At the DFT-r2SCAN level, rhombohedral GdGaO3 (gadolinium orthogallate) in R-3c shows a distance to the next conduction band of its spin of 0.00 eV, a hole mass of 2.0 m_e, a hole density of states mass of 8.6 m_e, an effective density of valence states at 300 K of 6.4e+20 per cm³ and a distance to the next valence band of its spin of 0.03 eV.

According to DFT-r2SCAN, tetragonal Bi1 Ga3 Pd4 Sr2 in P-4m2 has a unscreened plasma energy of free electrons of 4.36 eV, a least unscreened plasma energy over polarisations of 2.82 eV, a lowest plasmon of 11.94 eV, a plasmonic quality −ε1/ε2 at 633 nm of 1.3, a sunlight absorbed by an opaque piece of 31 % and a daylight through a 10 nm film of 41 %.

At the r2SCAN+rVV10 shifted to the HSE06 gap level, orthorhombic S2 Se2 Tl2 U1 in Immm shows a refractive index at long wavelengths of 3.75, an electronic permittivity of 14.0, a refractive index at 589 nm of 3.32, a birefringence at long wavelengths of 0.670, a birefringence at 589 nm of 0.180 and an onset of direct absorption at 1 per μm of 0.96 eV.

According to DFT-r2SCAN, triclinic H2 K3 N1 O3 Ti1 in P-1 has a formation energy of -1.7 eV/atom.

According to DFT-r2SCAN, monoclinic Ba2 Ce1 O6 Ti1 in C2/m has a distance to the next conduction band of 0.15 eV, a hole mass of 2.6 m_e, a hole density of states mass of 15 m_e, an effective density of valence states at 300 K of 1.4e+21 per cm³ and a distance to the next valence band of 0.00 eV.

According to r2SCAN+U, monoclinic Co1 Cu3 F12 Fr2 in C2/m has a field gradient Vzz (Fr) of -7.75 ×10²¹ V/m², a field gradient's asymmetry (Fr) of 0.14, a field gradient Vzz (Co) of 13.8 ×10²¹ V/m², a field gradient's asymmetry (Co) of 0.24, a quadrupole coupling size (Co) of 140 MHz and a highest NQR line (Co) of 29.9 MHz.

According to DFT-r2SCAN, RuRh3 in P4/mmm has a plasma frequency of 8.92 eV, a rms Fermi velocity of 5.91 ×10⁵ m/s, a resistivity times mean free path of 3.90 ×10⁻¹⁶ Ω m², a lowest plasma frequency of 8.45 eV, a highest plasma frequency of 9.14 eV and a resistivity times mean free path along best axis of 3.65 ×10⁻¹⁶ Ω m².

At the DFT-r2SCAN level, tetragonal Ga1 Nb14 V1 in P4/mmm shows a mean Bader charge (Nb) of 0.04 e, a mean Bader charge (V) of 0.29 e and a mean Bader charge (Ga) of -0.86 e.

According to DFT-r2SCAN, tetragonal Fe1 Pt6 V1 in P4/mmm has a sizes of spin moments (with spin-orbit coupling, V) of 1.51 μB, a sizes of spin moments (with spin-orbit coupling, Fe) of 3.59 μB and a net spin moment (with spin-orbit coupling) of 6.26 μB per formula unit.

At the DFT-r2SCAN level, cubic Ag1 S8 Zr4 in F-43m shows an absorption of a small sphere in water (400 to 700 nm) of 8.9 μm²/μm³ and an absorption of a small sphere in water (700 to 1350 nm) of 2.0 μm²/μm³.

At the r2SCAN+rVV10 shifted to the HSE06 gap level, Na2WS4 in I-42m shows a theoretical onset above band gap of 0.11 eV, an onset of direct absorption at 10 per μm of 2.60 eV, a direct absorption at 589 nm of 0.63 per μm and an efficiency of an ideal solar cell 0.5 μm thick by direct absorption of 19.1 %.

According to DFT-HSE06, tetragonal As5 Ba8 Br1 in I-4 has a theoretical band gap of 1.7 eV.

At the DFT-r2SCAN level, monoclinic Eu1 F1 H1 O1 in C2/m shows a net magnetic moment of 1.8 μB/atom.

According to DFT-r2SCAN, cubic Ag1 Au4 La1 in F-43m has a reflectance (450 nm) of 51 %, a reflectance (550 nm) of 52 %, a reflectance (633 nm) of 54 % and a reflectance (650 nm) of 54 %.

At the r2SCAN shifted to the HSE06 gap level, SmP5O14 in P21/c (remark: 4f levels left out) shows an onset of direct absorption at 1 per μm of 8.21 eV, a theoretical onset above band gap of 0.67 eV, an onset of direct absorption at 10 per μm of 8.68 eV, a direct absorption at 589 nm of 0.00 per μm and an efficiency of an ideal solar cell 0.5 μm thick by direct absorption of 0.0 %.

According to r2SCAN+rVV10, rhombohedral Ba3 Cr1 Lu1 S6 in R-3c has a hole mass (in the ab plane) of 7.5 m_e and a hole mass (along c) of 5.9 m_e.